DFT results

Crystal, Space group, Theory, Formation energy [eV per atom]
RbKMgGeO4, I-4, DFT (PBEsol), -2.03